Computed values

Task: estimate the r2SCAN on r2SCAN+rVV10 geometries result for a surface N atom (bonded to 2 Si, and to Hf of the adsorbate; 1.4 Å below the adsorbate-free surface's top heavy atom) beside the adsorbed product of the step N-HfCl3* + N2H4 → N-HfCl2(NHNH2)* + HCl (earlier: HfCl4 binds at N-H and loses Cl as HCl) on β-Si$_{3}$N$_{4}$(0001) slab terminated by 6.0 NH$_{2}$ and 6.0 NH per square nanometer of surface (adsorbed at an areal density of 0.67/nm²) (remark: the product may have lower forms).
Answer: net Bader charge of the nitrogen atom in the ground state -2.14 e and Q$_{Bader}$ of N (final state, incl. core-hole charge) -1.63 e

Q: What does r2SCAN on r2SCAN+rVV10 geometries give for an N atom (bonded to 2 C and Si, and to Al of the surface; one of 2 alike) of intact adsorbed SiMe2(NMe2)2 on bare AlN(10-10) (coverage 1.08 per nm²) (remark: at best metastable, as a reacted form is lower)?
A: The net Bader charge of the nitrogen atom in the ground state is -1.57 e, the Q$_{Bader}$ of N (final state, incl. core-hole charge) is -1.36 e and the core-hole-induced increase in the adsorbate's Bader electron count (overestimates CT) is 0.15.

Q: What does r2SCAN on r2SCAN+rVV10 geometries give for an N atom (in a molecule with no bond to the surface; bonded to 2 C and Si; accepting an H bond from O) of intact adsorbed SiMe3(NEt2) on amorphous SiO$_{2}$ with 4.1 OH groups/nm² (adsorbed at an areal density of 0.69/nm²) (remark: one small patch, and a learned potential made the glass; the surface is metastable, as it has a lower form; at best metastable, as a reacted form is lower)?
A: The net Bader charge of the nitrogen atom in the ground state is -1.47 e, the Q$_{Bader}$ of N (final state, incl. core-hole charge) is -1.31 e and the core-hole-induced increase in the adsorbate's Bader electron count (overestimates CT) is 0.11.

Q: What does r2SCAN on r2SCAN+rVV10 geometries give for an N atom (in C6H18HfN3; bonded to 2 C and Hf; one of 3 alike) of the adsorbed product of the step O-H* + Hf(NMe2)4 → O-Hf(NMe2)3* + HNMe2 on O-terminated TiN(111) (1 ML of O on the sites of the next N layer, with H on one third of the O atoms) (adsorbed at an areal density of 1.08/nm²) (remark: an idealized termination; the product may have lower forms)?
A: The net Bader charge of the nitrogen atom in the ground state is -1.28 e.

Q: What does r²SCAN give for nitrogen occupying the silicon site at a single Shockley fault with (4,2) stacking on the (0001) plane of hexagonal SiC [No. 186] (6H polytype, Zhdanov notation read towards the Si face, charge state +1)?
A: The net atomic charge of N from Bader analysis, site nearest the fault plane is -0.61 e, the d$_{min}$(N–X) at the site nearest the fault plane, X = any neighboring atom is 1.68 Å, the net atomic charge of N from Bader analysis, far from the fault is -0.62 e and the shortest bond length of N in the bulk-like region away from the fault is 1.678 Å.

Q: What does r2SCAN on r2SCAN+rVV10 geometries give for an N atom (bonded to 2 H and C, and to Si of the surface; donating an H bond to Cl) of intact adsorbed BuNH2 on dimerized Si(100) (2×1) with a monolayer of Cl, one on each dimer atom (adsorbed at an areal density of 0.85/nm²)?
A: The net Bader charge of the nitrogen atom in the ground state is -1.44 e, the Q$_{Bader}$ of N (final state, incl. core-hole charge) is -1.40 e and the core-hole-induced increase in the adsorbate's Bader electron count (overestimates CT) is 0.22.

Q: What does r2SCAN on r2SCAN+rVV10 geometries give for an N atom (bonded to 2 C and Hf; accepting an H bond from O; one of 2 alike) of intact adsorbed Hf(NMe2)4 on amorphous InGaZnO$_{4}$ with 6.9 OH groups/nm² (adsorbed at an areal density of 0.86/nm²) (remark: one small patch, and a learned potential made the glass; the surface is metastable, as it has a lower form)?
A: The net Bader charge of the nitrogen atom in the ground state is -1.29 e, the Q$_{Bader}$ of N (final state, incl. core-hole charge) is -1.21 e, the core-hole-induced increase in the adsorbate's Bader electron count (overestimates CT) is 0.15 and the spread of initial-state N 1s binding-energy shifts over like sites (maximum minus minimum) is 0.06 eV.

Task: estimate the r2SCAN on r2SCAN+rVV10 geometries result for an N atom (bonded to 2 C and Si, and to Al of the surface; one of 2 alike) of intact adsorbed SiH(NMe2)3 on bare NiAl(110) (coverage 1.08 per nm²) (remark: at best metastable, as a reacted form is lower).
Answer: net Bader charge of the nitrogen atom in the ground state -1.59 e

Task: estimate the r2SCAN on r2SCAN+rVV10 geometries result for an N atom (in C8H25HfN4; bonded to 2 C and Hf; one of 2 alike) of reacted Hf(NMe2)4 (turned into C8H25HfN4 (with H from the slab, on Hf and O)) on hydroxylated m-HfO$_{2}$(001) at a bridging OH coverage of 7.6 nm⁻² (adsorbed at an areal density of 0.95/nm²) (remark: other products may be lower).
Answer: net Bader charge of the nitrogen atom in the ground state -1.26 e, Q$_{Bader}$ of N (final state, incl. core-hole charge) -1.19 e, core-hole-induced increase in the adsorbate's Bader electron count (overestimates CT) 0.17 and spread of initial-state N 1s binding-energy shifts over like sites (maximum minus minimum) 0.33 eV

Q: What does r²SCAN give for boron substituting for silicon complexed with an oxygen vacancy defect in orthorhombic Si$_{2}$N$_{2}$O [No. 36] (charge -1, atom: N with 1 B at 1.50 Å and 2 Si at 1.73 Å, 1.5 Å from the defect) (remark: the vacancy's electrons may be shared out unevenly)?
A: The net Bader charge on N in the ground state is -2.29 e and the change in N Bader charge relative to the perfect crystal is 0.02 e.

Task: estimate the r²SCAN result for N on O's site next to a vacancy of O in α-Al2O3 [R-3c] (charge +1, atom: N with 4 Al at 1.84 to 1.93 Å, part of the defect).
Answer: net Bader charge on N in the ground state -2.31 e

Task: estimate the r2SCAN on r2SCAN+rVV10 geometries result for an N atom (bonded to 2 H and N, and to Ru of the surface; one of 2 alike) of intact adsorbed N2H4 on bare Ru(0001) (coverage 0.99 per nm²).
Answer: net Bader charge of the nitrogen atom in the ground state -0.82 e, Q$_{Bader}$ of N (final state, incl. core-hole charge) -1.02 e and core-hole-induced increase in the adsorbate's Bader electron count (overestimates CT) 0.70

Q: What does r²SCAN give for an N atom (bonded to 6 Ti at 2.10 to 2.12 Å; 4.3 Å into the electrode from the electrode's outer plane) in a stack of TiN(001)/a-HfO$_{2}$/TiN(001) MIM structure with 5.2 added oxygen atoms per nm² (remark: one small model of the interface; the stack has a lower, rebuilt form)?
A: The ground-state net Bader charge on the nitrogen atom is -1.85 e.

Q: What does r²SCAN give for interstitial nitrogen complexed with interstitial nitrogen in alpha-GaN (charge 0, atom: N with 2 N at 1.24 to 1.36 Å and 1 Ga at 1.89 Å, part of the defect)?
A: The net Bader charge on N in the ground state is -0.38 e and the change in N Bader charge relative to the perfect crystal is 1.23 e.

Q: What does r2SCAN on r2SCAN+rVV10 geometries give for an N atom (in H4NSi3; bonded to 3 Si, and to Ir of the surface) of reacted trisilylamine (split into H4NSi3 (on Ir and O) and 5 × H (on Ir)) on Ir(111), with a quarter layer of O in fcc hollows (2×2) (coverage 0.98 per nm²) (remark: other products may be lower)?
A: The net Bader charge of the nitrogen atom in the ground state is -2.08 e, the Q$_{Bader}$ of N (final state, incl. core-hole charge) is -1.68 e and the core-hole-induced increase in the adsorbate's Bader electron count (overestimates CT) is 0.88.

Task: estimate the r2SCAN on r2SCAN+rVV10 geometries result for an N atom (in C8H24N4Ta; bonded to 2 C and Ta) of reacted Ta(NMe2)5 (split into C8H24N4Ta (on W) and C2H6N (on W)) on bare W(110) (coverage 0.88 per nm²) (remark: other products may be lower).
Answer: net Bader charge of the nitrogen atom in the ground state -1.27 e

Task: estimate the r2SCAN on r2SCAN+rVV10 geometries result for an N atom (in C9H24N3Zr; bonded to 2 C and Zr, and to Zr of the surface; one of 2 alike) of the adsorbed product of the step O-H* + Zr(NEtMe)4 → O-Zr(NEtMe)3* + HNEtMe on hydroxylated monoclinic ZrO2(-111), with 4.5 bridging OH per nm² (coverage 0.75 per nm²) (remark: the product may have lower forms).
Answer: net Bader charge of the nitrogen atom in the ground state -1.31 e, Q$_{Bader}$ of N (final state, incl. core-hole charge) -1.21 e, core-hole-induced increase in the adsorbate's Bader electron count (overestimates CT) 0.22 and spread of initial-state N 1s binding-energy shifts over like sites (maximum minus minimum) 0.11 eV

Q: What does r²SCAN give for interstitial H next to interstitial H in h-BN [P63/mmc] (at the measured lattice, charge 0, atom: N with 3 B at 1.45 Å, 2.4 Å from the defect)?
A: The net Bader charge on N in the ground state is -2.21 e and the change in N Bader charge relative to the perfect crystal is 0.01 e.